Task: estimate the r2SCAN+rVV10 result for the etch step PF3(g) → F (on 3 Sr and 1 Ti) + PF2 (on 1 O and 2 Sr), with the surface's Ti-O, Sr-O and Sr-O parted (PF3 breaking its P-F bond) on tetragonal SrTiO3(001) exposing a bare SrO surface plane (1.21 nm² cell) (remark: the saddle covers only a later part of the step; the saddle may be that of another motion).
Answer: fluorine-phosphorus distance in the transition-state geometry, for the bond that breaks 2.66 angstrom and lower bound on ν‡, the imaginary frequency at the saddle point 46 cm-1